| compound | space group | case | method | remark | result | lab value |
|---|---|---|---|---|---|---|
| LiSrBi | P6$_3$/mmc, No. 194 | - | DFT-LDA | - | hole mass (harmonic mean over directions) 0.101 m_e | - |
| V$_5$Mo$_3$ | Pmm2, No. 25 | same cell size and shape as Ti$_5$Mo$_3$ | DFT (PBEsol) | - | phonon-limited resistivity at 300 K 23.4 μΩ cm | - |
| Ti$_3$Cu$_4$ | I4/mmm, No. 139 | -0.5% axial strain in the [001] direction | r2SCAN meta-GGA | - | magnetic moment 0.06 μB per atom | - |
| YAu$_2$Si$_2$ | I4/mmm, No. 139 | - | r2SCAN meta-GGA | - | density of states within about 0.2 eV of the Fermi level 0.228 states/eV per atom | - |
| SrTiPt2Al | I-4m2 | - | PBEsol+DMFT | - | largest lasting moment of a d shell in the paramagnet 0.313 μB; largest instantaneous moment of a d shell 1.626 μB; mass enhancement of the quasiparticles 1.136 | - |
| Nb$_2$SeS$_3$ | Cm, No. 8 | - | r²SCAN+D3(BJ) | - | density 4.933 g/cm³; mean distance to the nearest neighbour 2.487 Å; lattice constant a 11.68 Å; lattice constant b 6.728 Å; lattice constant c 7.281 Å; β of the conventional cell 121.8 ° | - |
| zinc germanate | Cmmm, No. 65 | - | r2SCAN meta-GGA | - | theoretical band gap 1.71 eV | Zn2GeO4 (R-3): band gap 4.68 eV |
| MgZn$_2$Cd$_2$Te$_5$ | P1, No. 1 | - | r2SCAN meta-GGA | - | longitudinal speed of sound in a polycrystal 3.551 km/s; transverse speed of sound in a polycrystal 1.823 km/s; elastic Debye temperature 191.2 K | - |
| Hf$_2$Zr$_2$O | P$\bar{3}$m1, No. 164 | - | HSE06 hybrid DFT | - | density of states within about 0.2 eV of the Fermi level 0.495 states/eV per atom | - |
| Sc$_2$InAlN$_4$ | R3m, No. 160 | - | B1WC | - | theoretical band gap 2.05 eV | - |
| 3R-niobium disulfide | - | +4.5% shear, axes [11$\bar{2}$0] and [0001] | GFN1-xTB (tight binding) | doubtful: it relaxed to a cell whose proportions differ from the given one's by over 8% | lowest optical phonon at the zone centre (negative if imaginary) 145.2 cm⁻¹ | - |
| Mg$_3$ZnO$_4$ | C2/m, No. 12 | +1.5% biaxial strain parallel to (100) | DFT (PBEsol) | - | lowest optical phonon at the zone centre (negative if imaginary) 145.9 cm⁻¹; mean lattice thermal conductivity at 300 K 10.82 W/(m K); mean lattice thermal conductivity at 300 K with a single isotope of each element 11.13 W/(m K) | - |